1. Ti2CuAl (Pmm2), on the lattice of Ru2CuAl: GGA-PBEsol average distance from each atom to its closest neighbor 2.587 Å, mean distance between the titanium site and the 12 closest atoms 2.650 Å
2. hcp Re, pressure: 5 GPa: optB88-vdW density of states within about 0.2 eV of the Fermi energy 0.811 states/eV per atom, unscreened plasma energy averaged over polarisation directions 7.723 eV, unscreened plasma energy in the basal plane 7.104 eV, c-axis Drude plasma frequency 8.833 eV, ⟨ρλ⟩ (orientational average) 5.771 10⁻¹⁶ Ω m², bulk resistivity × MFP, basal plane 6.783 10⁻¹⁶ Ω m²